At the r²SCAN+D4 level, rhombohedral LiAu2BiCl6 (R-3, no. 148) (remark: without LO-TO splitting) shows a highest optical phonon frequency at Γ of 258 cm⁻¹. At the PBEsol+D3 level, SrCu2O2 (I41/amd) (-2% uniaxial strain along [001]) shows a mean atomic volume of 13.8 Å3/atom. According to PET-OMat-S (machine-learned potential), B5N2P2As (I-4m2) has a G_VRH of 160.0 GPa, an E_VRH of 375.3 GPa, an elastic modulus C11 of 406.0 GPa, an elastic modulus C12 of 47.80 GPa, an elastic modulus C13 of 103.0 GPa and an elastic modulus C33 of 405.6 GPa. At the r²SCAN+rVV10 level, tetragonal Pd4Au4Ge (I4/mmm, no. 139) shows a mean atomic volume of 16.0 Å3/atom.